| Compound | Symmetry | Case | Theory | Result |
|---|---|---|---|---|
| Mg2V2O7 | C2/m | -0.5% biaxial strain in the (100) plane | DFT (PBEsol) | computed E_g^dir 2.729 eV |
| trigonal SrGe2Se3 | P-3m1, no. 164 | - | hybrid DFT (HSE06) | atomic volume 25.2 Å³/atom |